When an O atom (bonded to 2 In and 2 Zn; 2.98 Å from the defect) at an O vacancy (charge +2; the missing O was bonded to 2 In and 1 Zn; nearest metals In at 2.0 Å, In at 2.1 Å, Zn at 2.8 Å, Zn at 3.3 Å and Zn at 3.5 Å) in amorphous indium-zinc oxide (1:1 In:Zn) is calculated with r2SCAN (remark: such values missed their lab check; a learned potential made the glass), the ¹⁷O quadrupole coupling constant (C_Q) is -2.15 MHz and the EFG asymmetry parameter η is 0.09.
When an O atom (bonded to 1 In and 2 Ga; 3.39 Å from the defect) at interstitial H (charge +1; as a hydroxyl; nearest metals Ga at 2.4 Å, In at 2.7 Å, In at 2.7 Å, Ga at 2.9 Å and Ga at 3.1 Å) in amorphous In-Ga-Zn oxide (In:Ga:Zn = 4:1:1) is calculated with r2SCAN (remark: such values missed their lab check; a learned potential made the glass), the ¹⁷O quadrupole coupling constant (C_Q) is 4.52 MHz and the EFG asymmetry parameter η is 0.71.
When an O atom (bonded to 3 In; 3.74 Å from the defect) at an O vacancy (charge +2; the missing O was bonded to 3 In; nearest metals In at 1.9 Å, In at 2.2 Å, In at 2.6 Å, In at 3.5 Å and In at 3.7 Å) in amorphous oxide with a metal composition of In:Ga:Zn = 10:1:1 is calculated with r2SCAN (remark: such values missed their lab check; a learned potential made the glass; the structure isn't a minimum in HSE06; includes a lasting rearrangement of the glass), the ¹⁷O quadrupole coupling constant (C_Q) is 3.81 MHz and the EFG asymmetry parameter η is 0.72.
When an O atom (bonded to 2 In, 1 Ga and 1 Zn; 3.92 Å from the defect) at interstitial H (charge -1; as a hydroxyl; nearest metals Ga at 2.4 Å, Zn at 2.5 Å, In at 2.6 Å, Zn at 2.7 Å and Ga at 3.1 Å) in amorphous oxide with a metal composition of In:Ga:Zn = 2:1:1 is calculated with r2SCAN (remark: such values missed their lab check; a learned potential made the glass; metals trap two of the electrons, and in HSE06 such forms are almost never as stable as charge +1; includes a lasting rearrangement of the glass), the ¹⁷O quadrupole coupling constant (C_Q) is 3.69 MHz and the EFG asymmetry parameter η is 0.56.
When an O atom (bonded to 2 In and 1 Ga; 3.39 Å from the defect) at an O vacancy (charge 0; the missing O was bonded to 1 In and 2 Ga; nearest metals Ga at 1.5 Å, In at 1.7 Å, Ga at 2.9 Å, In at 3.0 Å and Zn at 3.2 Å) in amorphous In-Ga-Zn oxide (In:Ga:Zn = 4:2:3) is calculated with LAK on r2SCAN geometries (remark: such values missed their lab check; a learned potential made the glass), the ¹⁷O quadrupole coupling constant (C_Q) is 4.13 MHz.
We ran r2SCAN on an O atom (bonded to 1 Ga and 2 Zn; to 1 Ga and 3 Zn without the defect; 3.97 Å from the defect) at an O vacancy holding two H (charge 0; as two H on metals; the missing O was bonded to 2 Ga and 1 Zn; nearest metals Ga at 1.8 Å, Zn at 2.0 Å, Zn at 2.5 Å, Zn at 2.6 Å and Zn at 3.5 Å) in amorphous gallium-zinc oxide (1:2 Ga:Zn) (remark: such values missed their lab check; a learned potential made the glass; includes a lasting rearrangement of the glass) and found that its ¹⁷O quadrupole coupling constant (C_Q) is 4.46 MHz and its EFG asymmetry parameter η is 0.88.
We ran LAK on r2SCAN geometries on an O atom (bonded to 2 In, 1 Ga and 1 Zn at 1.94 to 2.23 Å) in amorphous oxide with a metal composition of In:Ga:Zn = 1:1:2 (pristine structure from quench run 3) (remark: such values missed their lab check; a learned potential made the glass) and found that its ¹⁷O quadrupole coupling constant (C_Q) is -3.52 MHz.
When an O atom (bonded to 3 In and 1 Ga; 3.29 Å from the defect) at interstitial H (charge +1; as a hydroxyl; nearest metals In at 2.5 Å, In at 2.7 Å, In at 2.7 Å, In at 2.9 Å and Ga at 2.9 Å) in amorphous oxide with a metal composition of In:Ga:Zn = 3:2:1 is calculated with LAK on r2SCAN geometries (remark: such values missed their lab check; a learned potential made the glass), the ¹⁷O quadrupole coupling constant (C_Q) is -3.11 MHz.
We ran LAK on r2SCAN geometries on an O atom (bonded to 3 Ga; 3.65 Å from the defect) at interstitial H (charge -1; as H on metal; nearest metals Ga at 1.7 Å, Ga at 1.8 Å, Ga at 2.6 Å, Ga at 3.2 Å and Ga at 3.4 Å) in amorphous Ga₂O₃ (a-Ga₂O₃) (remark: such values missed their lab check; a learned potential made the glass; usually not the lowest form at this charge) and found that its ¹⁷O quadrupole coupling constant (C_Q) is 3.61 MHz.
We ran LAK on r2SCAN geometries on an O atom (bonded to 3 In and 1 Zn; 2.80 Å from the defect) at an O vacancy holding one H (charge +1; as H on metal; the missing O was bonded to 3 In and 1 Zn; nearest metals In at 2.0 Å, In at 2.2 Å, Zn at 2.2 Å, In at 2.7 Å and In at 3.5 Å) in amorphous oxide with a metal composition of In:Ga:Zn = 5:1:3 (remark: such values missed their lab check; a learned potential made the glass; the sign means little, as η is near 1) and found that its ¹⁷O quadrupole coupling constant (C_Q) is 1.20 MHz.
We ran r2SCAN on an O atom (bonded to 2 In and 2 Zn; 3.14 Å from the defect) at interstitial H (charge -1; as a hydroxyl; nearest metals Zn at 2.4 Å, Zn at 2.5 Å, In at 2.6 Å, Zn at 2.7 Å and In at 2.9 Å) in amorphous indium-zinc oxide (1:5 In:Zn) (remark: such values missed their lab check; a learned potential made the glass; it may ionize in a larger cell; metals trap two of the electrons, and in HSE06 such forms are almost never as stable as charge +1) and found that its ¹⁷O quadrupole coupling constant (C_Q) is -2.35 MHz and its EFG asymmetry parameter η is 0.67.
We ran LAK on r2SCAN geometries on an O atom (bonded to 3 In; 3.37 Å from the defect) at an O vacancy holding two H (charge +2; as one H on metal and a hydroxyl; the missing O was bonded to 4 In; nearest metals In at 2.0 Å, In at 2.3 Å, In at 2.4 Å, In at 3.0 Å and In at 3.7 Å) in amorphous In₂O₃ (a-In₂O₃) (remark: such values missed their lab check; a learned potential made the glass) and found that its ¹⁷O quadrupole coupling constant (C_Q) is 2.89 MHz.
When an O atom (bonded to 2 In, 1 Ga and 1 Zn; 3.30 Å from the defect) at an O vacancy holding one H (charge -1; as H on metal; the missing O was bonded to 1 Ga and 3 Zn; nearest metals Zn at 1.8 Å, Zn at 1.9 Å, Zn at 2.0 Å, Ga at 3.0 Å and In at 3.3 Å) in amorphous InGaZnO₄ (a-InGaZnO₄) is calculated with LAK on r2SCAN geometries (remark: such values missed their lab check; a learned potential made the glass; it may ionize in a larger cell; metals trap two of the electrons, and in HSE06 such forms are almost never as stable as charge +1), the ¹⁷O quadrupole coupling constant (C_Q) is 1.56 MHz.
When an O atom (bonded to 2 In and 2 Zn; to 3 In and 1 Zn without the defect; 2.99 Å from the defect) at an O vacancy holding two H (charge +2; as one H on metal and a hydroxyl; the missing O was bonded to 1 In and 3 Zn; nearest metals Zn at 1.8 Å, In at 2.0 Å, Zn at 2.4 Å, Zn at 2.4 Å and In at 3.6 Å) in amorphous oxide with a metal composition of In:Ga:Zn = 5:1:6 is calculated with LAK on r2SCAN geometries (remark: such values missed their lab check; a learned potential made the glass; includes a lasting rearrangement of the glass), the ¹⁷O quadrupole coupling constant (C_Q) is -1.68 MHz.
When an O atom (bonded to 2 Ga and 1 Zn; to 1 Ga and 2 Zn without the defect; 2.75 Å from the defect) at interstitial H (charge -1; as H on metal; nearest metals Zn at 1.6 Å, Zn at 1.7 Å, Zn at 2.4 Å, Zn at 2.8 Å and Ga at 3.5 Å) in amorphous gallium-zinc oxide (2:1 Ga:Zn) is calculated with LAK on r2SCAN geometries (remark: such values missed their lab check; a learned potential made the glass; usually not the lowest form at this charge; includes a lasting rearrangement of the glass), the ¹⁷O quadrupole coupling constant (C_Q) is 4.49 MHz.
When an O atom (bonded to 1 In and 3 Zn; to 1 In and 4 Zn without the defect; 2.61 Å from the defect) at an O vacancy (charge +2; the missing O was bonded to 1 In and 4 Zn; nearest metals Zn at 2.0 Å, Zn at 2.0 Å, In at 2.3 Å, Zn at 2.8 Å and Zn at 2.9 Å) in amorphous indium-zinc oxide (1:3 In:Zn) is calculated with LAK on r2SCAN geometries (remark: such values missed their lab check; a learned potential made the glass), the ¹⁷O quadrupole coupling constant (C_Q) is -2.04 MHz.
When an O atom (bonded to 2 In and 2 Zn; 2.86 Å from the defect) at an O vacancy (charge +2; the missing O was bonded to 3 In and 1 Zn; nearest metals In at 2.3 Å, Zn at 2.5 Å, In at 2.7 Å, In at 3.2 Å and In at 3.3 Å) in amorphous In-Zn oxide (In:Zn = 1:2) is calculated with LAK on r2SCAN geometries (remark: such values missed their lab check; a learned potential made the glass), the ¹⁷O quadrupole coupling constant (C_Q) is 3.02 MHz.
When an O atom (bonded to 1 In and 2 Ga; to 2 In and 2 Ga without the defect; 2.78 Å from the defect) at an O vacancy holding one H (charge -1; as H on metal; the missing O was bonded to 1 In and 2 Ga; nearest metals In at 1.5 Å, Ga at 1.7 Å, Ga at 2.7 Å, Ga at 3.5 Å and In at 3.7 Å) in amorphous In-Ga oxide (In:Ga = 1:1) is calculated with r2SCAN (remark: such values missed their lab check; a learned potential made the glass; metals trap two of the electrons, and in HSE06 such forms are almost never as stable as charge +1), the ¹⁷O quadrupole coupling constant (C_Q) is 6.14 MHz and the EFG asymmetry parameter η is 0.08.
When an O atom (bonded to 2 In and 1 Ga; 2.69 Å from the defect) at an O vacancy (charge 0; the missing O was bonded to 1 In and 2 Ga; nearest metals Ga at 1.3 Å, Ga at 1.6 Å, In at 2.2 Å, In at 3.4 Å and Ga at 3.4 Å) in amorphous oxide with a metal composition of In:Ga:Zn = 1:4:1 is calculated with r2SCAN (remark: such values missed their lab check; a learned potential made the glass), the ¹⁷O quadrupole coupling constant (C_Q) is 5.21 MHz and the EFG asymmetry parameter η is 0.38.
We ran LAK on r2SCAN geometries on an O atom (bonded to 1 Ga and 2 Zn at 1.82 to 1.90 Å) in amorphous oxide with a metal composition of In:Ga:Zn = 1:2:1 (pristine structure from quench run 1) (remark: such values missed their lab check; a learned potential made the glass) and found that its ¹⁷O quadrupole coupling constant (C_Q) is 4.79 MHz.
We ran LAK on r2SCAN geometries on an O atom (bonded to 2 In and 1 Ga; 3.71 Å from the defect) at an O vacancy (charge 0; the missing O was bonded to 2 In and 1 Ga; nearest metals In at 2.2 Å, In at 2.3 Å, Ga at 2.9 Å, In at 3.0 Å and Zn at 3.4 Å) in amorphous In-Ga-Zn oxide (In:Ga:Zn = 2:3:1) (remark: such values missed their lab check; a learned potential made the glass; it may ionize in a larger cell) and found that its ¹⁷O quadrupole coupling constant (C_Q) is 3.64 MHz.
When an O atom (neighbours Ga at 1.89 Å (which has 4 O), Zn at 1.91 Å (4 O), In at 2.13 Å (5 O); 2.3 Å from the defect) at an O vacancy (charge +2; the missing O was bonded to 1 In, 1 Ga and 1 Zn; nearest metals In at 2.3 Å, Zn at 2.5 Å, Ga at 2.7 Å, In at 3.4 Å and In at 3.5 Å) in amorphous oxide with a metal composition of In:Ga:Zn = 1:1:4 is calculated with HSE06 on r2SCAN geometries (remark: such values missed their lab check; a learned potential made the glass), the ¹⁷O quadrupole coupling constant (C_Q) is 5.42 MHz and the EFG asymmetry parameter η is 0.67.
When an O atom (bonded to 1 In and 3 Zn; 3.90 Å from the defect) at interstitial H (charge +1; as a hydroxyl; nearest metals Zn at 2.3 Å, Zn at 2.3 Å, Zn at 2.7 Å, Zn at 2.7 Å and Ga at 2.8 Å) in amorphous In-Ga-Zn oxide (In:Ga:Zn = 2:1:3) is calculated with HSE06 on r2SCAN geometries (remark: such values missed their lab check; a learned potential made the glass), the ¹⁷O quadrupole coupling constant (C_Q) is -2.30 MHz.
When an O atom (neighbours Ga at 1.91 Å (which has 3 O), Ga at 1.94 Å (4 O), Zn at 2.02 Å (4 O), Zn at 2.04 Å (5 O); 2.7 Å from the defect) at interstitial H (charge -1; as H on metal; nearest metals Ga at 1.6 Å, In at 2.4 Å, Zn at 2.9 Å, Ga at 2.9 Å and Ga at 3.0 Å) in amorphous In-Ga-Zn oxide (In:Ga:Zn = 1:3:6) is calculated with r2SCAN (remark: such values missed their lab check; a learned potential made the glass; usually not the lowest form at this charge), the ¹⁷O quadrupole coupling constant (C_Q) is -2.31 MHz and the EFG asymmetry parameter η is 0.29.
We ran r2SCAN on an O atom (bonded to 3 In and 1 Zn at 1.98 to 2.22 Å) in amorphous In-Zn oxide (In:Zn = 2:1) (defect-free, quenched sample 2) (remark: such values missed their lab check; a learned potential made the glass) and found that its ¹⁷O quadrupole coupling constant (C_Q) is -1.75 MHz and its EFG asymmetry parameter η is 0.20.
When an O atom (bonded to 4 In; 2.82 Å from the defect) at an O vacancy (charge 0; the missing O was bonded to 3 In; nearest metals In at 1.9 Å, In at 1.9 Å, In at 2.0 Å, Ga at 3.5 Å and In at 3.8 Å) in amorphous oxide with a metal composition of In:Ga:Zn = 3:1:1 is calculated with LAK on r2SCAN geometries (remark: such values missed their lab check; a learned potential made the glass), the ¹⁷O quadrupole coupling constant (C_Q) is -3.00 MHz.
We ran r2SCAN on an O atom (bonded to 3 In at 2.01 to 2.13 Å) in amorphous indium-zinc oxide (5:1 In:Zn) (pristine structure from quench run 1) (remark: such values missed their lab check; a learned potential made the glass) and found that its ¹⁷O quadrupole coupling constant (C_Q) is 5.77 MHz and its EFG asymmetry parameter η is 0.55.
When an O atom (bonded to 1 In, 2 Ga and 1 Zn; 3.99 Å from the defect) at interstitial H (charge +1; as a hydroxyl; nearest metals Zn at 2.4 Å, In at 2.5 Å, In at 2.8 Å, Ga at 2.9 Å and Zn at 2.9 Å) in amorphous oxide with a metal composition of In:Ga:Zn = 1:3:2 is calculated with HSE06 on r2SCAN geometries (remark: such values missed their lab check; a learned potential made the glass), the ¹⁷O quadrupole coupling constant (C_Q) is -2.19 MHz.
We ran r2SCAN on an O atom (bonded to 2 In and 1 Ga at 1.84 to 2.16 Å) in amorphous indium-gallium oxide (2:1 In:Ga) (pristine structure from quench run 1) (remark: such values missed their lab check; a learned potential made the glass) and found that its ¹⁷O quadrupole coupling constant (C_Q) is 5.38 MHz and its EFG asymmetry parameter η is 0.61.
When an O atom (bonded to 2 Ga and 2 Zn; to 1 Ga and 2 Zn without the defect; 3.86 Å from the defect) at an O vacancy (charge +2; the missing O was bonded to 1 Ga and 3 Zn; nearest metals Ga at 2.1 Å, Zn at 2.2 Å, Zn at 2.2 Å, Zn at 2.2 Å and Ga at 3.0 Å) in amorphous gallium-zinc oxide (1:1 Ga:Zn) is calculated with LAK on r2SCAN geometries (remark: such values missed their lab check; a learned potential made the glass; includes a lasting rearrangement of the glass), the ¹⁷O quadrupole coupling constant (C_Q) is -3.21 MHz.
We ran LAK on r2SCAN geometries on an O atom (bonded to 1 In, 2 Ga and 1 Zn at 1.82 to 2.25 Å) in amorphous In-Ga-Zn oxide (In:Ga:Zn = 2:2:1) (defect-free, quenched sample 7) (remark: such values missed their lab check; a learned potential made the glass) and found that its ¹⁷O quadrupole coupling constant (C_Q) is 3.69 MHz.